Calculated properties

With r2SCAN meta-GGA, we obtain for orthorhombic Ca3Zr2O7 [Cmcm, No. 63] an energy offset between the first and second valence bands of 0.01 eV.
Calculations on RbK3Mg2Ge2 [Pm] with r2SCAN meta-GGA yield an energy offset between the first and second valence bands of 0.26 eV.
With r2SCAN meta-GGA, we obtain for tetragonal Aurivillius-phase BaBi4Ti4O15 an energy offset between the first and second valence bands of 0.00 eV.
Calculations on NaGaSi2O6 clinopyroxene with r2SCAN meta-GGA yield an energy offset between the first and second valence bands of 0.05 eV.
Calculations on orthorhombic Sr4Bi2S [Cmce, No. 64] with r2SCAN+rVV10 yield an energy offset between the first and second valence bands of 0.04 eV.
With r2SCAN+rVV10, we obtain for triclinic C13H11NSSe [P-1, No. 2] an energy offset between the first and second valence bands of 0.05 eV.
With r2SCAN meta-GGA, we obtain for α-Zr2O(PO4)2 [C2/m, No. 12] an energy offset between the first and second valence bands of 0.00 eV.
Calculations on rhombohedral Rb4Dy3ScSe8 [R-3m, No. 166] with r2SCAN+rVV10 yield an energy offset between the first and second valence bands of 0.00 eV.
With r2SCAN+rVV10, we obtain for monoclinic C16H10O5 [Pc, No. 7] an energy offset between the first and second valence bands of 0.00 eV.
Calculations on rhombohedral KAcS2 [R-3m, No. 166] with r2SCAN+rVV10 yield an energy offset between the first and second valence bands of 0.00 eV.
With r2SCAN meta-GGA, we obtain for CaAl2C2 [P-3m1] an energy offset between the first and second valence bands of 0.00 eV.
Calculations on IrS2 [Pnma] with r2SCAN meta-GGA yield an energy offset between the first and second valence bands of 0.00 eV.
With r2SCAN+rVV10, we obtain for rhombohedral RbTlGa2Br8 [R-3, No. 148] an energy offset between the first and second valence bands of 0.20 eV.
With r2SCAN meta-GGA, we obtain for orthorhombic SrCu2GeSe4 [Ama2, No. 40] an energy offset between the first and second valence bands of 0.24 eV.
With r2SCAN+rVV10, we obtain for monoclinic Cs2TlYBr6 [P21/c, No. 14] an energy offset between the first and second valence bands of 0.00 eV.
Calculations on trigonal SrBPO5 [P3121, No. 152] with r2SCAN meta-GGA yield an energy offset between the first and second valence bands of 0.56 eV.
With r2SCAN meta-GGA, we obtain for trigonal CaMgPuO6 [P-31c, No. 163] an energy offset between the first and second valence bands of 0.06 eV.
Calculations on cubic Fr2KLaCl6 [Fm-3m, No. 225] with r2SCAN+rVV10 yield an energy offset between the first and second valence bands of 0.00 eV.
With r2SCAN meta-GGA, we obtain for monoclinic Na3GaB4O9 [P21/m, No. 11] an energy offset between the first and second valence bands of 0.06 eV.
With r2SCAN meta-GGA, we obtain for rhombohedral Ge3Ir2Te3 [R-3, No. 148] an energy offset between the first and second valence bands of 0.83 eV.
Calculations on MgAuF5 [P-1] with r2SCAN meta-GGA yield an energy offset between the first and second valence bands of 0.19 eV.
With r2SCAN meta-GGA, we obtain for monoclinic RaC2O4·H2O [C2/m, No. 12] an energy offset between the first and second valence bands of 0.00 eV.
Calculations on orthorhombic Pb4SeBr6 [Imm2, No. 44] with r2SCAN+rVV10 yield an energy offset between the first and second valence bands of 0.00 eV.
Calculations on tetragonal CuBe2GaSe4 [I-42m, No. 121] with r2SCAN meta-GGA yield an energy offset between the first and second valence bands of 0.00 eV.